DFT results

crystal  space group  functional  result
BiGaO₈Sb₂  #15  r2SCAN meta-GGA  magnetic moment 0.00 μB/atom
Sn3As3P  I213  r²SCAN+rVV10  volume 26.8 Å³/atom